DFT results

When P migration by the interstitial mechanism in PtAl2 (Fm-3m) (at rest P takes a site of Pt and pushes that atom out, under 1 bar each of PH3 and H2, as if the solution stayed dilute and no compound formed) is calculated with r2SCAN+rVV10 + harmonic transition-state theory on rescaled r2SCAN geometries and vibrations (remark: not checked against measurements; the lowest interstitial has a host atom off its site, which may take a high barrier to reach; in the undisturbed crystal it would dissolve less, bind to vacancies much more strongly and perhaps move faster; reaching this path from the most stable site may cost more; beyond the dilute limit, so only a formal value), the common logarithm of the permeability coefficient in atoms per metre per second at 100 °C is -4.1, the common logarithm of the permeability coefficient in atoms per metre per second at 400 °C is 8.3 and the common logarithm of the permeability coefficient in atoms per metre per second at 800 °C is 14.2.

When O_i migration in RuTi (Pm-3m) (at 1 bar O2, assuming a dilute solution and no compound formation) is calculated with RPBE + harmonic transition-state theory on rescaled r2SCAN geometries and vibrations (remark: not checked against measurements; beyond the dilute limit, so only a formal value), the common logarithm of the permeability coefficient in atoms per metre per second at 100 °C is 9.8, the common logarithm of the permeability coefficient in atoms per metre per second at 400 °C is 13.5 and the common logarithm of the permeability coefficient in atoms per metre per second at 800 °C is 15.4.

When B_i migration in columbium (Nb) (Im-3m) (B2H6 and H2 partial pressures of 1 bar each, dilute-solution approximation, compound formation neglected) is calculated with r2SCAN + harmonic transition-state theory (remark: this method missed its lab check on diffusivities; beyond the dilute limit, so only a formal value), the common logarithm of the permeability coefficient in atoms per metre per second at 100 °C is 18.2, the common logarithm of the permeability coefficient in atoms per metre per second at 400 °C is 22.4 and the common logarithm of the permeability coefficient in atoms per metre per second at 800 °C is 24.6.

We ran r2SCAN + harmonic transition-state theory on F_i migration in Ni2Al3 (P-3m1) (along the fastest axis, which lies in the (001) plane, F2 pressure of 1 bar, dilute-solution approximation, ignoring compound phases) (remark: not checked against measurements; the barrier within one plane is at rougher settings; one saddle of the network is mostly a move of host atoms, with an assumed prefactor; one hop wasn't confirmed by a DFT saddle, so a barrier may be higher; reaching this path from the most stable site may cost more; beyond the dilute limit, so only a formal value) and found that its common logarithm of the permeability coefficient in atoms per metre per second at 100 °C is 37.1, its common logarithm of the permeability coefficient in atoms per metre per second at 400 °C is 28.6 and its common logarithm of the permeability coefficient in atoms per metre per second at 800 °C is 24.8.

When O migration by the interstitial mechanism in HfB2 (P6/mmm) (in the fastest direction, along [001], under 1 bar of O2, as if the solution stayed dilute and no compound formed) is calculated with r2SCAN+rVV10 + harmonic transition-state theory on rescaled r2SCAN geometries and vibrations (remark: not checked against measurements), the common logarithm of the permeability coefficient in atoms per metre per second at 100 °C is -20.5, the common logarithm of the permeability coefficient in atoms per metre per second at 400 °C is -3.3 and the common logarithm of the permeability coefficient in atoms per metre per second at 800 °C is 4.8.

When P_i migration in dititanium nitride (Ti2N) (P42/mnm) (in its stable configuration P displaces N and occupies its site, along [001], where diffusion is fastest, PH3 and H2 partial pressures of 1 bar each, dilute limit assumed, compound formation neglected) is calculated with PBEsol + harmonic transition-state theory on rescaled r2SCAN geometries and vibrations (remark: not checked against measurements; the lowest interstitial has a host atom off its site, which may take a high barrier to reach; in the undisturbed crystal it would dissolve less, bind to vacancies more strongly and perhaps move faster; one saddle of the network is mostly a move of host atoms, with an assumed prefactor; a lower path may have been missed; reaching this path from the most stable site may cost more), the common logarithm of the permeability coefficient in atoms per metre per second at 100 °C is 7.7 and the common logarithm of the permeability coefficient in atoms per metre per second at 400 °C is 14.0.

When N_i migration in titanium(IV) carbide (TiC) (Fm-3m) (ground state N on a C site with the C atom pushed out, 1 bar N2, dilute limit, no compound formation) is calculated with RPBE + harmonic transition-state theory on rescaled r2SCAN geometries and vibrations (remark: not checked against measurements; the lowest interstitial has a host atom off its site, which may take a high barrier to reach; in the undisturbed crystal it would dissolve less, bind to vacancies much more strongly and perhaps move faster), the common logarithm of the permeability coefficient in atoms per metre per second at 100 °C is -40.2, the common logarithm of the permeability coefficient in atoms per metre per second at 400 °C is -14.3 and the common logarithm of the permeability coefficient in atoms per metre per second at 800 °C is -2.2.

We ran r2SCAN+rVV10 + harmonic transition-state theory on rescaled r2SCAN geometries and vibrations on P_i migration in trinickel aluminide (Ni3Al) (Pm-3m) (via kick-out of Ni by P, p(PH3) = p(H2) = 1 bar, assuming the dilute limit and no compound formation) (remark: not checked against measurements; run without spin, though r2SCAN would give the crystal moments; beyond the dilute limit, so only a formal value) and found that its common logarithm of the permeability coefficient in atoms per metre per second at 800 °C is 13.9.